Task: estimate the TM result for neutral cobalt on the magnesium site in MgCo in Fd-3m (24-atom cell) (remark: doubtful: the cells may differ in a second way, such as a distortion that only some of them made, so their differences needn't come from the stated change).
Answer: density of states within about 0.4 eV of the Fermi level 0.882 states/eV per atom and spin polarisation near the Fermi level -48.96 %